Computed values

Formula	Symmetry	Case	Method	Remark	Result
Al₂Ga₅InAs₈	C2	-	PBEsol	-	theoretical band-gap energy 0.57 eV
Sn₂HfS₆	-	2D sheet	r2SCAN	-	theoretical band-gap energy 1.41 eV
ZrFeBiSrO₆	R3	-	HSE06	not the ground state	E_f -2.38 eV atom⁻¹
CaLaPTe	R3m	-	SevenNet-0 (machine-learned potential)	-	E_f -1.60 eV atom⁻¹